DFT results

At the r²SCAN + a Boltzmann size-effect model level, B1 YS (grain-boundary-free, perfectly rough surfaces (p = 0), orientationally averaged) (remark: not checked against measurements; its bulk resistivity comes from a calculation that missed its lab check) shows a square-wire resistivity at 295 K and 5 nm linewidth of 42.9 μΩ·cm, a square-wire resistivity at 295 K and 10 nm linewidth of 32.7 μΩ·cm, a square-wire resistivity at 295 K and 20 nm linewidth of 27.9 μΩ·cm and a square-wire resistivity at 295 K and 50 nm linewidth of 25.3 μΩ·cm.

According to HSE06 + Boltzmann transport with a constant mean free path, D022 Al<sub>3</sub>Nb (structure optimized with r2SCAN) (remark: not checked against measurements) has a three-axis-averaged transverse orbital Δρ/ρ(0) at Bℓ = 100 T nm (ℓ the mean free path) of 1.7 %, a three-axis-averaged transverse orbital Δρ/ρ(0) at Bℓ = 1000 T nm (ℓ the mean free path) of 73 %, an ordinary (orbital) longitudinal magnetoresistance averaged over three axes at a field–mean-free-path product of 100 T nm of 0.23 % and an ordinary (orbital) longitudinal magnetoresistance averaged over three axes at a field–mean-free-path product of 1000 T nm of 4.5 %.